Simulation summary

* AlMnV (I4mm, no. 107): r2SCAN with spin–orbit coupling manganese orbital moment m_orb for S ∥ c 0.012 μB, orbital contribution to the Mn magnetic moment with spins oriented along the a axis 0.011 μB
* AgC4Sc6 (Cmcm, no. 63): r2SCAN meta-GGA ΔH_f -0.5 eV per atom
* Fe–Co–B glass (65 at.% Fe, 12 at.% Co and 23 at.% B): r2SCAN meta-GGA (remark: a learned potential made the glass) E-modulus 161.922 GPa
* NiPdPtAu (P4mm): r2SCAN with spin–orbit coupling nickel orbital moment m_orb for S ∥ c 0.059 μB, palladium orbital moment m_orb for S ∥ c 0.024 μB, platinum orbital moment m_orb for S ∥ c 0.087 μB, orbital contribution to the Ni magnetic moment with spins oriented along the a axis 0.028 μB, orbital contribution to the Pd magnetic moment with spins oriented along the a axis 0.027 μB, orbital contribution to the Pt magnetic moment with spins oriented along the a axis 0.105 μB
* Ag2In2STe3 (C2, no. 5), manganese atom occupying an indium lattice site (Mn_In), optimal growth conditions for forming the defect: r2SCAN+rVV10 with HSE06 band edges defect formation energy E^f for a mid-gap Fermi level 0.84 eV
* Co4Se8Sn (F-43m, no. 216): r2SCAN meta-GGA hole effective mass including the polaron correction 5.9 m_0
* Au2CuMg (P4/mmm, no. 123), Au-197 Moessbauer spectrometry: r2SCAN meta-GGA gold quadrupole splitting Δ -1.13 mm/s, principal component of the electric field gradient at the gold site -10.3 ×10²¹ V/m², gold electric field gradient (EFG) asymmetry parameter 0.46
* Pb2ZrTiO6 (R3m), Nb on Ti's site, in the growth that favours it most: r2SCAN with HSE06 band edges (remark: further charges may be stable) defect formation energy ΔH_D,q (q = +1, E_F = E_V) -2.32 eV
* TaN(10-10) (P-62m)/hexagonal BeO(10-10) Schottky contact: r2SCAN+rVV10 with HSE06 band edges (remark: this method failed a lab check: a barrier's change between two metals on one substrate) n-type SBH 4.93 eV, p-type SBH 4.66 eV
* BaO3Si (R-3m, no. 166), barium self-interstitial (Ba_i): r2SCAN with HSE06 band edges (remark: further charges may be stable) charge-state transition level (2+/0) referenced to the VBM 3.38 eV, charge-state transition level (2+/0) under the CBM 1.93 eV
* Fe–Nb–B glass (73 at.% Fe, 10 at.% Nb and 17 at.% B): r2SCAN meta-GGA (remark: a learned potential made the glass; the density missed its lab check) E-modulus 150.300 GPa, mean coordination by solid-angle shells 12.295, mean bond length by solid-angle shells 2.531 Å
* Fe8Al2Si (C2/m): r2SCAN with spin–orbit coupling Si orbital moment for magnetization along [0.42 0 1] -0.003 μB, μ_orb of Si (spins ∥ b) -0.003 μB
* V6Zn7 (R-3m): r2SCAN meta-GGA formation energy relative to the convex hull 43 meV per atom
* epsilon-Ag3Sn (Pmmn, no. 59): r2SCAN meta-GGA width of the energy range where the principal components of Re ε differ in sign 0.00 eV
* B4GdIr4 (P42/n, no. 86): r2SCAN meta-GGA Ir quadrupolar coupling magnitude 225 MHz, highest zero-field quadrupole resonance frequency of the Ir nuclei 128 MHz
* Cu2MnSe2SnTe2 (C2, no. 5): r2SCAN+rVV10 Cu root mean square displacement (1D RMSD) at 298 K 0.141 Å, Mn root mean square displacement (1D RMSD) at 298 K 0.126 Å, Sn root mean square displacement (1D RMSD) at 298 K 0.110 Å, Te root mean square displacement (1D RMSD) at 298 K 0.113 Å, Se root mean square displacement (1D RMSD) at 298 K 0.114 Å
* Y2Fe3Ni (R-3m): r2SCAN with spin–orbit coupling yttrium orbital moment m_orb for S ∥ c -0.006 μB, iron orbital moment m_orb for S ∥ c 0.055 μB, orbital contribution to the Y magnetic moment with spins oriented along the a axis -0.009 μB, orbital contribution to the Fe magnetic moment with spins oriented along the a axis 0.054 μB
* BaS5U2 (I4/mcm, no. 140): r2SCAN meta-GGA U–S nearest-neighbor distance 2.69 Å, Ba–S nearest-neighbor distance 3.35 Å
* SnSb2Te4 on Bi2Te2S: r2SCAN+rVV10 with HSE06 band edges (remark: unreliable, as it has next to no gap) E_c(top layer) - E_c(bottom layer) 0.531 eV
* Sc3Se6Y (P21/m, no. 11), yttrium self-interstitial (Y_i), optimal growth conditions for forming the defect: r2SCAN with HSE06 band edges (remark: further charges may be stable) defect formation energy E^f for a mid-gap Fermi level -0.82 eV
* monolayer GeS on V(110): r2SCAN+rVV10 (remark: the sheet didn't stay whole) equilibrium interlayer distance d_eq 1.734 Å
* Sb4Se3 (R-3m, no. 166): r2SCAN with spin–orbit coupling (remark: The undoped crystal's own electrons and holes change the coefficient by 10 μV/K or more up to 10²⁰ per cm³ at 300 K, up to 10²⁰ at 600 K and up to 10²⁰ at 900 K, and the second set's often at heavier doping and lower temperature too. Those values, of which some even have their sign reversed, hang on the overlap, and on giving electrons and holes the same relaxation time. r2SCAN can close a real gap. HSE06 gives these bands no gap) σ_c/τ (undoped, 300 K) 5.3 ×10¹⁸ per Ω m s, σ_c/τ (undoped, 600 K) 5.2 ×10¹⁸ per Ω m s, σ_c/τ (undoped, 900 K) 6.5 ×10¹⁸ per Ω m s
* Ba3Fe2SnO9 (P-3m1): r2SCAN meta-GGA Curie temperature 321 K, stiffness constant D in the magnon dispersion E = Dq² 111 meV Å², exchange constant A 1.8 pJ/m
* AuTh (Cmcm, no. 63): r2SCAN meta-GGA logarithmic volume derivative of the magnetic moment 2.09, modulus of hydrostatic compression 94.6 GPa
* CaO4W (I41/a, no. 88), tungsten self-interstitial (W_i): r2SCAN with HSE06 band edges (remark: further charges may be stable) classical CC-diagram barrier to nonradiative electron trapping by a defect of charge +3 1.35 eV
* CuNbO3 (P21/c), F on O's site, site 4e at 0.25 0.62 0.01, in the growth that favours it most: r2SCAN with HSE06 band edges (remark: further charges may be stable) defect formation energy ΔH_D,q (q = +1, E_F = E_V) -0.40 eV, defect formation energy ΔH_D,q (q = 0, E_F = E_V) 1.41 eV
* MnRuTi2 (P4/mmm, no. 123): r2SCAN meta-GGA elastic constant C11 204 GPa, elastic constant C66 89.0 GPa
* Al2Ca5N8Si2 (Pbcn, no. 60): r2SCAN meta-GGA electron polaron effective mass 2.3 m_0, hole effective mass including the polaron correction 3.7 m_0
* AuGe2Sc2 (P4/mbm, no. 127): r2SCAN meta-GGA Au quadrupolar coupling magnitude 47.2 MHz, highest zero-field quadrupole resonance frequency of the Au nuclei 23.6 MHz
* Ti2Pd3Al (P2/m): r2SCAN meta-GGA Pd–Al nearest-neighbor distance 2.57 Å, Ti–Ti nearest-neighbor distance 2.67 Å
* full-Heusler Fe2GaTa: r2SCAN with spin–orbit coupling magnetic anisotropy constant K 2.33 MJ/m³, MAE 0.39 meV per magnetic atom
* Sr4SbAsO (I4mm), Se on As's site, in the growth that favours it most: r2SCAN+rVV10 with HSE06 band edges (remark: further charges may be stable) defect formation energy E^f for a mid-gap Fermi level -0.19 eV